DFT results

formula  space group  case  experiment  theory  calculated energy band gap [eV]
CoAl3  P6_3/mmc  +2.25% uniaxial strain parallel to [0001]  -  DFT (LDA)  0.00
Tl2GeSe3  P-1  -1.5% biaxial strain in the (001) plane  unstrained Tl2GeSe3 (triclinic, P-1): band gap = 1.7 eV  DFT (PBEsol)  0.73
Rb4HfS4  I-42m  -  -  evGW@r2SCAN  4.98
Hf4SnS9Se  P3m1  under 4 GPa pressure  -  DFT (LDA)  0.19
IrCo2PdGa4  C2/m  atomic ordering with R-3m symmetry  -  PBEsol+DMFT  0.00
WSi8  I4/mmm  -  -  hybrid DFT (HSE06)  0.00
CaWO4  I41/a  -  -  hybrid DFT (HSE06)  5.59
CoPtNi2Si4  I4mm  (001) in-plane biaxial strain of +2.4%  -  HISS  0.00
PtAu5  P-62m  -3% uniaxial strain parallel to [1-100]  -  hybrid DFT (HSE06)  0.00
ZrP2O6H2  P-3m1  ε_biax = +1.6% in the (0001) plane, all other strains zero  -  r2SCANh  5.66
MnGe3Te4  R-3m  -  -  HSE12  0.48
Hf4SnS3Se7  P3m1  +1.6% uniaxial strain along [1-100]  -  PBE0  1.65